DFT results

* BaFeSe2O8 in P-1, #2: r²SCAN+U mean force-constant self-term for Ba 65 N/m, mean force-constant self-term for Fe 148 N/m, mean force-constant self-term for Se 931 N/m, mean force-constant self-term for O 253 N/m